According to r2SCAN meta-GGA, LaYPtCu intermetallic in Amm2, No. 38 has a Fermi-level DOS projected onto La 5d orbitals (per eV per La atom) of 1.03, a Fermi-level DOS projected onto La 4f orbitals (per eV per La atom) of 0.11, a Fermi-level DOS projected onto Y 4d orbitals (per eV per Y atom) of 0.91, a Fermi-level DOS projected onto Pt 5d orbitals (per eV per Pt atom) of 0.12 and a Fermi-level DOS projected onto Cu 3d orbitals (per eV per Cu atom) of 0.068. According to r2SCAN meta-GGA, MgPt4Ga2Al intermetallic in R-3m, No. 166 has a Fermi-level DOS projected onto Pt 5d orbitals (per eV per Pt atom) of 0.18, a Fermi-level DOS projected onto Ga 4s orbitals (per eV per Ga atom) of 0.048, a Fermi-level DOS projected onto Ga 4p orbitals (per eV per Ga atom) of 0.21 and a Fermi-level DOS projected onto Al 3p orbitals (per eV per Al atom) of 0.12. At the r2SCAN meta-GGA level, ZrNb2Si (zirconium niobium silicide) in Cmcm, No. 63 shows a Fermi-level DOS projected onto Zr 4d orbitals (per eV per Zr atom) of 0.74, a Fermi-level DOS projected onto Nb 4d orbitals (per eV per Nb atom) of 0.91 and a Fermi-level DOS projected onto Si 3p orbitals (per eV per Si atom) of 0.19. According to r2SCAN meta-GGA, NbRhPt4 in C2/m has a Fermi-level DOS projected onto Nb 4d orbitals (per eV per Nb atom) of 0.67, a Fermi-level DOS projected onto Rh 4d orbitals (per eV per Rh atom) of 1.61 and a Fermi-level DOS projected onto Pt 5d orbitals (per eV per Pt atom) of 0.60. According to r2SCAN meta-GGA, Mg6NiAu5 in Cmmm has a Fermi-level DOS projected onto Ni 3d orbitals (per eV per Ni atom) of 0.64 and a Fermi-level DOS projected onto Au 5d orbitals (per eV per Au atom) of 0.046. According to r2SCAN meta-GGA, Zr6Rh5Ir intermetallic in Immm, No. 71 has a Fermi-level DOS projected onto Zr 4d orbitals (per eV per Zr atom) of 0.81, a Fermi-level DOS projected onto Rh 4d orbitals (per eV per Rh atom) of 0.58 and a Fermi-level DOS projected onto Ir 5d orbitals (per eV per Ir atom) of 0.51. According to r2SCAN meta-GGA, Y4Rh2Pd intermetallic in R-3m, No. 166 has a Fermi-level DOS projected onto Y 4d orbitals (per eV per Y atom) of 0.48, a Fermi-level DOS projected onto Rh 4d orbitals (per eV per Rh atom) of 0.16 and a Fermi-level DOS projected onto Pd 4d orbitals (per eV per Pd atom) of 0.078. According to r2SCAN meta-GGA, Ta5Nb4Pd intermetallic in P4/mmm, No. 123 has a Fermi-level DOS projected onto Ta 5d orbitals (per eV per Ta atom) of 0.91, a Fermi-level DOS projected onto Nb 4d orbitals (per eV per Nb atom) of 0.94 and a Fermi-level DOS projected onto Pd 4d orbitals (per eV per Pd atom) of 0.30.